DFT results

* monoclinic ZrO2, space group P21/c, doped with lanthanum (6.25% of cation sites) and containing 1.56% compensating oxygen vacancies, clamped to the polar phase's (001) plane at +3% biaxial strain, in its own lowest orientation, one quasi-random Zr30La2O63 cell: HSE06 on r2SCAN+rVV10 geometries (remark: not checked against measurements) energy relative to the polar orthorhombic Pca2_1 film -92.6 meV per formula unit